wurtzite aluminum nitride [No. 186], nearest-neighbor Be(Al)–Sc(Al) pair, charge 0, spin 1/2, about C1 symmetry, nucleus: Al with 4 N at 1.87 to 1.90 Å, 1.88 Å from the atom with the most spin, the lower in isotropic coupling's size of 2 such by r²SCAN on HSE06 geometries (remark: the isotropic part lacks core polarization) => isotropic ²⁷Al hyperfine coupling a -27.5 MHz, axial ²⁷Al hyperfine coupling b (A∥ = a + 2b) 0.80 MHz
α-alumina [No. 167], nearest-neighbor Zn(Al)–Cu(i) pair, charge +1, spin 1/2, about C1 symmetry, nucleus: Al with 6 O at 1.83 to 1.97 Å and 1 Cu at 2.28 Å, 2.28 Å from the atom with the most spin by HSE06 hybrid DFT (remark: the isotropic part lacks core polarization) => isotropic ²⁷Al hyperfine coupling a -5.06 MHz, axial ²⁷Al hyperfine coupling b (A∥ = a + 2b) 0.92 MHz